ordered Ba0.5Sr0.5LiSF (P4mm) by DFT-PBEsol (remark: without LO-TO splitting) → ω_max(Γ) 451 cm^-1
BiCsSSe (R3m) by PET-OMat-S (machine-learned potential) → Voigt–Reuss–Hill shear modulus 18.23 GPa, VRH-averaged elastic modulus E 46.12 GPa, stiffness matrix element C11 58.28 GPa, stiffness matrix element C12 15.31 GPa, stiffness matrix element C13 22.24 GPa, stiffness matrix element C33 58.77 GPa